crystal; space group; system; theory; result
HfZr7N8; C2/m; Pb substituting for Zr (site 2 of 4), 1 in 14; GGA-PBE; ΔE_sub 6.7 eV
Ga2InP3; #186; (10-10) face, 10.2 Å film; r²SCAN; E_surf 0.7 J m⁻²
STeZn2; #156; -; HSE06@PBE; theoretical minimum direct band gap 1.122 eV
IrNiGe2; Pmn21; (100) surface, 5.4 Å film; GGA-PBE; "average nearest-neighbor distance ⟨d_NN⟩ 2.405 Å; vertical distance between the film's topmost and bottommost nuclei 3.578 Å; min. internuclear distance 2.365 Å"